Computed values

a-InGaO (In:Ga = 3:1), O atom (of a hydroxyl; neighbours Ga at 1.95 Å (which has 6 O), In at 2.18 Å (6 O); H at 0.984 Å; 0.98 Å from the defect) at two interstitial H from a split H2 (charge 0; as one H on metal and a hydroxyl; the metals nearest to either H are In at 1.9 Å, In at 2.4 Å, Ga at 2.4 Å, In at 2.5 Å and In at 2.9 Å) | HSE06 ΔSCF on r²SCAN geometries (remark: a learned potential made the glass) | oxygen 1s core-level binding energy minus its mean value in the film without defects: 1.14 eV
OSiMe3- and OH-terminated amorphous SiO$_{2}$ (2.1 and 2.1 per nm², respectively), O atom (in C2HF3O2; bonded to C, and to Si of the surface) of reacted CF3COOH (turned into C3H4F3O2 (with CH3 from the slab, on Si)), adsorbed at a surface density of 0.69 × 10¹⁴ per cm² | HSE06 ΔSCF on r²SCAN+rVV10 geometries (remark: not checked against measurements; one small patch, and a learned potential made the glass; the surface is metastable, as it has a lower form; other products may be lower) | O 1s core-electron binding energy shift (ΔCEBE) relative to O bound to C in an isolated CF$_{3}$COOH molecule: -2.42 eV
alpha-Al2O3 (R-3c), Ca on Al's site next to F on O's site, charge 0, atom: O with 3 Al at 1.78 to 1.92 Å and 1 Ca at 2.06 Å, 2.1 Å from the defect | r²SCAN ΔSCF (remark: such values missed their lab check) | O 1s BE shift vs. pristine crystal: -0.72 eV | initial-state contribution to the O 1s core-level shift relative to the perfect crystal: -0.82 eV | screening contribution to the O 1s binding-energy shift with respect to the pristine crystal: 0.10 eV
a-HfO$_{2}$ on a-In$_{3}$GaZn$_{2}$O$_{8}$, O atom (bonded to 1 H at 0.98 Å, 1 Ga at 2.11 Å, 1 In at 2.24 Å and 1 Hf at 2.33 Å; bonded to the added H; 1.9 Å into the amorphous In3GaZn2O8 from the interface) at N on O's site with added H (charge +5; spin moment 1 μB; 1.8 Å into the amorphous In3GaZn2O8 from the interface) in a stack | r²SCAN ΔSCF on HSE06 geometries (remark: atoms' shifts narrowly missed their lab check; one small model of the interface; the mean of any spin-split line; includes a wider rearrangement of the stack; atoms move off their sites) | O 1s core-level shift relative to the same atom in the defect-free structure: 2.46 eV
bare Rh(111), O atom (in CO; bonded to C; O-C 1.15 Å) of reacted Cr(CO)6 (split into C4CrO4 (on Rh) and 2 × CO (on Rh)), coverage 1.01 per nm² | r²SCAN ΔSCF on r²SCAN+rVV10 geometries (remark: not checked against measurements; other products may be lower) | O 1s binding energy shift relative to O bonded to C in gas-phase Cr(CO)$_{6}$ (work function of the adsorbate-free surface added): -2.77 eV | O 1s BE shift, initial-state part (adsorbate-free surface WF added, reference: O bonded to C in gas-phase Cr(CO)$_{6}$): -0.42 eV | electronic relaxation part of the work-function-corrected oxygen 1s XPS shift vs. O attached to C in Cr(CO)$_{6}$ vapour (Φ of the adsorbate-free surface added): -2.35 eV
orthorhombic Hf0.5Zr0.5O2 between TiN(111) electrodes with 5.6 more O per nm², O atom (bonded to 2 Hf at 2.01 to 2.63 Å, 1 Zr at 2.13 Å and 1 La at 2.26 Å; bonded to the added La; 4.0 Å into the orthorhombic Hf0.5Zr0.5O2 from the electrode's outer plane that the polarization points away from) at La on Zr's site (2.9 Å into the orthorhombic Hf0.5Zr0.5O2 from the electrode's outer plane that the polarization points away from) in a stack | PBEsol ΔSCF on r²SCAN geometries (remark: atoms' shifts narrowly missed their lab check; one small model of the interface; the oxide has a head-to-head domain wall) | O 1s core-level shift relative to the same atom in the defect-free structure: -0.29 eV | initial-state part of the defect-induced O 1s BE shift (same atom, with vs. without the defect): -0.34 eV | screening part of the defect-induced O 1s core-level shift (same atom, with vs. without the defect): 0.05 eV
Ru(0001)/a-SiO$_{2}$/Ru(0001) (+1.1 O/nm²), O atom (bonded to 1 Si at 1.57 Å and 1 La at 2.19 Å with an angle of 148°; bonded to the added La; 3.7 Å into the amorphous SiO2 from the electrode's outer plane) at La on Si's site (2.8 Å into the amorphous SiO2 from the electrode's outer plane) in a stack | LAK ΔSCF on r²SCAN geometries (remark: atoms' shifts narrowly missed their lab check; one small model of the interface; the shift's zero is unsure by a few tenths of an eV) | ΔBE(O 1s) vs. the defect-free a-SiO$_{2}$ average at 3–5.5 Å from the metal: -2.10 eV
a-HfO$_{2}$ on a-InGa$_{3}$Zn$_{2}$O$_{8}$, O atom (bonded to 1 Ga at 1.82 Å and 2 Zn at 1.84 to 1.93 Å; 4.4 Å from the defect's centre; 1.3 Å into the amorphous InGa3Zn2O8 from the interface) at an O vacancy with added N (charge -1; 1.0 Å into the amorphous HfO2 from the interface) in a stack | r²SCAN ΔSCF on HSE06 geometries (remark: atoms' shifts narrowly missed their lab check; one small model of the interface) | oxygen 1s binding energy minus its average over the interior of the amorphous InGa$_{3}$Zn$_{2}$O$_{8}$ lacking the defect: -1.10 eV
a-Al$_{2}$O$_{3}$ on a-SiO$_{2}$, O atom (bonded to 3 Al at 1.80 to 2.09 Å; 3.9 Å from the defect's centre; 2.7 Å into the amorphous Al2O3 from the interface) at interstitial H (charge +1; 0.1 Å into the amorphous Al2O3 from the interface) in a stack | r²SCAN ΔSCF on HSE06 geometries (remark: atoms' shifts narrowly missed their lab check; one small model of the interface; includes a wider rearrangement of the stack) | oxygen 1s binding energy minus its average over the interior of the amorphous Al$_{2}$O$_{3}$ lacking the defect: 0.59 eV
amine-functionalized monoclinic HfO$_{2}$(001) bearing 3.8 bridging NH$_{2}$ and 3.8 bridging OH groups per square nanometer, O atom (in CO2; bonded to C, and to Hf of the surface) of reacted CO2 (turned into CH2NO2 (with NH2 from the slab, on Hf)), adsorbed at a surface density of 0.95 × 10¹⁴ per cm² | PBEsol ΔSCF on r²SCAN+rVV10 geometries (remark: not checked against measurements; the surface is metastable, as it has a lower form; other products may be lower) | O 1s core-electron binding energy shift (ΔCEBE) relative to O bound to C in an isolated CO$_{2}$ molecule: -4.97 eV
amorphous 2:1:3 indium-gallium-zinc oxide, O atom (of a hydroxyl; neighbours Ga at 2.00 Å (which has 5 O), Zn at 2.04 Å (4 O), In at 2.35 Å (6 O); H at 0.974 Å; 0.97 Å from the defect) at interstitial H (charge +1; as a hydroxyl; nearest metals Ga at 2.4 Å, In at 2.5 Å, Zn at 2.6 Å, Zn at 2.7 Å and In at 3.2 Å) | LAK ΔSCF on r²SCAN geometries (remark: a learned potential made the glass; includes a lasting rearrangement of the glass; without the cell's charged background, about 0.2 eV higher per unit of positive charge) | oxygen 1s core-level binding energy minus its mean value in the film without defects: 1.65 eV
amorphous In-Zn oxide (In:Zn = 2:1), O atom (neighbours In at 2.11 Å (which has 6 O), In at 2.11 Å (5 O), In at 2.20 Å (6 O)), defect-free, quenched sample 4 | HSE06 ΔSCF on r²SCAN geometries (remark: not checked against measurements; a learned potential made the glass) | oxygen 1s core-level binding energy minus its mean value in the film without defects: 0.04 eV
clean Cu(111) surface, O atom (in Cl2MoO; bonded to Mo) of the adsorbed product of the step MoO2Cl2 → MoOCl2* + O*, adsorbed at a surface density of 1.14 × 10¹⁴ per cm² | PBEsol ΔSCF on r²SCAN+rVV10 geometries (remark: not checked against measurements; not fully relaxed in its magnetic state; the product may have lower forms) | O 1s binding energy shift relative to O bonded to Mo in gas-phase MoO$_{2}$Cl$_{2}$ (work function of the adsorbate-free surface added): -2.96 eV
bare (001) surface of C54-TiSi$_{2}$, O atom (bonded to C, and to Si and Ti of the surface; one of 2 alike) of intact adsorbed Mo(CO)6, adsorbed at a surface density of 0.64 × 10¹⁴ per cm² | PBEsol ΔSCF on r²SCAN+rVV10 geometries (remark: not checked against measurements; the thin slab distorts; the surface is metastable, as it has a lower form; at best metastable, as a reacted form is lower) | O 1s XPS chemical shift (work function of the adsorbate-free surface added) from O bound to C in gas-phase molybdenum hexacarbonyl: -4.13 eV
pristine monoclinic ZrO$_{2}$($\bar{1}$11), O atom (in C9H21O3Ti; bonded to C and Ti) of reacted Ti(OiPr)4 (split into C9H21O3Ti (on O and Zr) and C3H7O (on Zr)), adsorbed at a surface density of 0.56 × 10¹⁴ per cm² | HSE06 ΔSCF on r²SCAN+rVV10 geometries (remark: not checked against measurements; other products may be lower) | core-level O 1s binding-energy shift relative to O bonded to C and Ti in gaseous Ti(OiPr)4: 0.15 eV
hydroxylated hexagonal La2O3(0001), with 10.0 OH per nm², surface O atom (bonded to 5 La; 3.3 Å below the adsorbate-free surface's top heavy atom) beside reacted Cl2 (split into 2 × Cl (on La)), coverage 0.83 per nm² | r²SCAN ΔSCF on r²SCAN+rVV10 geometries (remark: its lab check passed, but had no case like this; one of several forms of this termination; the surface is metastable, as it has a lower form; the substrate's O line converged slowly; other products may be lower; a little less sure, as it converged slowly) | O 1s CLS relative to the substrate component: -0.31 eV | final-state contribution to the O 1s core-level shift relative to the substrate peak: -0.04 eV